Computed values

We ran RPBE//r2SCAN+rVV10 on the reaction SiH2(g) → SiH2* (addition to dangling bonds; one Si atom bonds to the bare site) at a bare C atom on otherwise H-passivated 4H-SiC(000-1) (H adsorbed on a neighbouring C atom, 0.98 nm² slab cell) (remark: not checked against measurements; a structure isn't fully relaxed) and found that its ΔE_rxn from the separated reactants to the product is -2.70 eV.
When the gas-phase dissociative ionization e⁻ + Hdmpd → CH3C(CH)CH3 + CH3CCH2⁺ + 2 e⁻ (parent molecule: 2,4-dimethyl-1,3-pentadiene) is calculated with PBE0-D3(BJ)//ωB97X-D3(BJ), the thermochemical threshold Eth(0 K) is 12.12 eV.
When *SiHCl3 → *SiHCl2 + *Cl over W(110) is calculated with harmonic transition-state theory on rev-vdW-DF2 (remark: this method missed its lab check on barriers; it probably has a faster way to split; the saddle is mainly another motion than the bond's breaking), the log10 of the forward rate constant in s⁻¹ at 200 °C is 11.6, the log10 of the forward rate constant in s⁻¹ at 300 °C is 11.7, the log10 of the forward rate constant in s⁻¹ at 400 °C is 11.8, the log10 of the reverse rate coefficient in s⁻¹ per surface site at 300 °C, for unit coverages of the reacting species is -12.5 and the log10 of the reactive sticking probability at 300 °C is -0.2.
When the reaction Mo(N(CH3)2)2* → Mo(CH3NCH2)(N(CH3)2)* + H* on Si-terminated Mo3Si(110) is calculated with rev-vdW-DF2 (remark: this method missed its lab check; the barrier may be too low, as DFT didn't follow the whole path), the forward activation barrier from the adsorbed reactant is 0.99 eV.